DFT results

Tl$_5$F$_3$Br$_2$(010) (C2/m, no. 12), 6.4 Å film / HSE03+SOC / electron affinity: 3.01 eV
Mg$_2$Y$_3$CrS$_8$ (R-3m, no. 166), neutral point defect v$_{Mg}$, 28-atom cell, from the pure elements / DFT (PBEsol) / formation energy: 4.46 eV